{"formula": "ordered YBiSe1.5Te1.5", "sg": "Cm, #8", "case": "-1.5% isotropic strain within the (100) plane", "xc": "r2SCAN+D3(BJ)", "longest distance from Te to its first shell of neighbours [Å]": 3.244, "strain normal to the (100) plane [%]": 1.109}
{"formula": "SnPbSeTe", "sg": "P21/m, #11", "case": "+1.2% isotropic strain within the (100) plane", "xc": "DFT (PBEsol)", "longest distance from Te to its first shell of neighbours [Å]": 3.279, "strain normal to the (100) plane [%]": -0.770}
{"formula": "Cd2HgTe3", "sg": "C222", "case": "+1% biaxial strain in the (001) plane", "xc": "DFT (PBE)", "longest distance from Te to its first shell of neighbours [Å]": 2.888, "strain normal to the (001) plane [%]": -1.303}
{"formula": "Mo2SeTe3", "sg": "Imm2", "case": "-1% biaxial strain in the (010) plane", "xc": "rev-vdW-DF2", "longest distance from Te to its first shell of neighbours [Å]": 2.738, "strain normal to the (010) plane [%]": 0.496}
{"formula": "AuTe2Cl", "sg": "Cmcm, #63", "xc": "DFT (PBE)", "longest distance from Te to its first shell of neighbours [Å]": 2.815}
{"formula": "ordered Sn0.2Ge0.8Se0.2Te0.8", "sg": "Cm, #8", "case": "+2% isotropic strain within the (010) plane", "xc": "r2SCAN meta-GGA", "longest distance from Te to its first shell of neighbours [Å]": 3.456, "strain normal to the (010) plane [%]": -0.923}
{"formula": "ordered In0.5Ga0.5Se0.25Te0.75", "sg": "Fmm2, #42", "xc": "DFT (PBE)", "longest distance from Te to its first shell of neighbours [Å]": 2.687}
{"formula": "ordered W0.5Mo0.5Te2", "sg": "Pm, #6", "case": "+1% isotropic strain within the (001) plane", "xc": "PBE+D3(BJ)", "longest distance from Te to its first shell of neighbours [Å]": 2.830, "strain normal to the (001) plane [%]": -1.062}